{"formula": "an O vacancy in amorphous In-Ga-Zn oxide (In:Ga:Zn = 1:1:2)", "case": "162-atom sample no. 5", "xc": "r2SCAN meta-GGA", "remark": "a learned potential made the glass; not checked against measurements", "long-range migration barrier from the deepest site (charge +2) [eV]": 1.28}
{"formula": "amorphous Si3N4 film surface with NH2 and NH site densities of 4.3 and 4.3 nm⁻², respectively", "case": "reaction Ru(tmm)(CO)3 → Ru(tmm)(CO)2* + CO (Ru(tmm)(CO)3 = tricarbonyl(trimethylenemethane)ruthenium) at a full inhibitor layer of pivalic acid (bound by tBuCOOH + NH2* → C5H9O2* + NH3; 3.4 per nm²), less one molecule per cell,, supercell area of 1.16 nm²", "xc": "rev-vdW-DF2//r²SCAN+rVV10", "remark": "not checked against measurements; an unconfirmed saddle; its edge-sharing tetrahedra may be unusually reactive; one patch of a glass that a learned potential made; the slab has a lower form", "transition-state energy (relative to the separated reactants) [eV]": 2.27, "activation barrier (from the adsorbed state) [eV]": 2.91, "shift of the transition-state energy by the inhibitor (inhibited less uninhibited surface, each at its best site) [eV]": 1.29}
{"formula": "the aqueous oxidation of the Si-H bond of Si(OH)3-H by H2O2", "case": "3 further explicit waters, etchant at 1 mol/L, multistep oxidation", "xc": "ωB97M-V/SMD//B3LYP-D4", "remark": "this method missed its lab check", "Gibbs energy of the reactant complex relative to the separated reactants (25 °C) [kJ/mol]": 19.0, "Gibbs energy of the first transition state relative to the separated reactants (Si-O forms and H transfer, 25 °C) [kJ/mol]": 76.4, "Gibbs energy of the intermediate relative to the separated reactants (adduct, 25 °C) [kJ/mol]": 75.1, "Gibbs energy of the second transition state relative to the separated reactants (H-O forms, Si-H breaks, O-O breaks and H transfer, 25 °C) [kJ/mol]": 128.3, "Gibbs energy of the product complex relative to the separated reactants (25 °C) [kJ/mol]": -433.7}
{"formula": "OH⁻-mediated Sn–O bond scission in the SnO2 model cluster Sn(OH)3-OSn(OH)3 in water", "case": "no further explicit waters, etchant at 1 mol/L, hydrolysis", "xc": "ωB97M-V/SMD//B3LYP-D4", "remark": "this method missed its lab check; the metal has fewer neighbors than in many solids, so may react far more easily than its film; the metal may hold too few waters; with so few waters the separated reactants lie too high, so the etchant seems too reactive; ωB97M-V's barriers on metals are below measured ones; forms with a further bridge, which can be much lower, were left out", "gas-phase electronic part of the Gibbs energy barrier at 25 °C [kJ/mol]": 114.5, "continuum solvation part of the Gibbs energy barrier at 25 °C [kJ/mol]": -22.8, "zero-point part of the Gibbs energy barrier at 25 °C [kJ/mol]": 3.0, "thermal enthalpy part of the Gibbs energy barrier at 25 °C [kJ/mol]": -4.1, "entropic (-TΔS) part of the Gibbs energy barrier at 25 °C [kJ/mol]": 8.2}
{"formula": "isolated Mo adatom on 2 ML of pseudomorphic Ir on Rh(111)", "xc": "RPBE", "remark": "not checked against measurements; the added element's arrangement is assumed", "hopping diffusion barrier in the easiest direction [eV]": 0.546}
{"formula": "OH-terminated amorphous SiO2 (4.1 OH nm⁻²)", "case": "tetrakis(dimethylamido)hafnium adsorbed on a full inhibitor layer of butylphosphonic acid (bound by BuPO3H2 + OH* → PC4H10O3* + H2O; 3.4 per nm²), less one molecule per cell,, supercell area of 1.45 nm²", "xc": "transition-state theory on HSE06-D3(BJ)//r²SCAN+rVV10", "remark": "not checked against measurements; one patch of a glass that a learned potential made; the slab has a lower form; with estimated vibrations", "Arrhenius activation energy of molecular desorption (250 °C) [eV]": 1.27, "log10 of the rate constant of molecular desorption in s⁻¹ (150 °C)": 7.2, "log10 of the rate constant of molecular desorption in s⁻¹ (250 °C)": 10.1, "log10 of the rate constant of molecular desorption in s⁻¹ (350 °C)": 12.0}
{"formula": "Ta", "sg": "Im-3m", "case": "under a constant hydrostatic pressure of 8 GPa, in shear on (112) along [-1-11], other stresses relaxed, stress and strain counted from the hydrostatic state", "xc": "GGA-PBEsol", "remark": "not checked against measurements; in r2SCAN an instability sets in before the peak", "ideal shear strength (first peak of the true stress) [GPa]": 7.91, "engineering shear strain at the peak stress [%]": 19.8}
{"formula": "[Ti(C2O4)(OH)3(H2O)]⁻(aq)", "case": "distorted octahedral, singlet, ligand bound by 2 carboxyl O; ligand, in any protonation state: oxalate", "xc": "ωB97M-V/SMD//B3LYP-D4 with no outer waters", "lowest Wiberg bond order from Ti to the ligand's carboxyl O": 0.41, "highest Wiberg bond order from Ti to the ligand's carboxyl O": 0.42, "lowest Wiberg bond order from Ti to hydroxide": 0.93, "highest Wiberg bond order from Ti to hydroxide": 0.95, "Wiberg bond order from Ti to water": 0.21}
{"formula": "CH3* dissociation to CH2* + H* at the (111) surface of molybdenum", "xc": "rev-vdW-DF2", "remark": "not checked against measurements", "reaction energy (each species adsorbed separately) [eV]": -0.08}
{"formula": "HBr-treated amorphous InGaZnO4 (bare before treatment, 0.9 HBr/nm² adsorbed)", "case": "cell area 1.16 nm²", "xc": "rev-vdW-DF2//r²SCAN+rVV10", "remark": "one patch of a glass that a learned potential made", "shift of the vacuum level from the unmodified surface (against the potential deep in the slab) [eV]": -0.13}
{"formula": "the reaction star-C4* → CCC* + C* on Al-terminated Al3Ta(110)", "case": "star-C4: three bare carbon atoms around a fourth", "xc": "optB88-vdW//rev-vdW-DF2", "remark": "the same calculation in rev-vdW-DF2 missed its lab check", "activation barrier from the adsorbed reactant [eV]": 1.06}
{"formula": "bare W(110)", "case": "reaction Hf(MeCp)2Me(OMe) → Hf(MeCp)2(OMe)* + Me* (Hf(MeCp)2Me(OMe) = methoxo(methyl)bis(methylcyclopentadienyl)hafnium), 1.13 nm² cell", "xc": "optB88-vdW//r²SCAN+rVV10", "remark": "not checked against measurements", "reaction energy (from the separated reactants to the adsorbed products, with the surface annealed) [eV]": -3.50}
{"formula": "outward diffusion of O at the ferromagnetic Ni(111) surface", "case": "2.1 O/nm², most stable site at 2.15–4.3 Å depth → most stable site at depth ≤ 2.15 Å", "xc": "r²SCAN+rVV10 + harmonic transition-state theory on rescaled rev-vdW-DF2 geometries and vibrations", "log10 of the rate constant in s⁻¹ (200 °C)": 0.0, "log10 of the rate constant in s⁻¹ (300 °C)": 2.2, "log10 of the rate constant in s⁻¹ (400 °C)": 3.8}
{"formula": "an N vacancy near the interface of SiO2 on GaN(1-100)", "case": "4.4 Å into the GaN from interface 2, at a site bonded to 4 Ga", "xc": "TASK", "remark": "one site in one model; the same calculation in HSE06 missed its lab check", "transition level above valence band of GaN (+1/0) [eV]": 2.58, "transition level above valence band of GaN (0/-1) [eV]": 2.72}
{"formula": "reaction WF5(OH)(g) + e⁻ → WF5(g) + OH⁻(g)", "xc": "ωB97M-V//ωB97X-D3(BJ)", "remark": "not checked against measurements", "thermochemical threshold energy at 0 K [eV]": 2.29}
{"formula": "reaction AcOH(g) + e⁻ → HOCO(g) + CH3⁻(g)", "case": "parent molecule: acetic acid", "xc": "ωB97M-V//ωB97X-D3(BJ)", "remark": "not checked against measurements", "thermochemical threshold energy at 0 K [eV]": 4.05}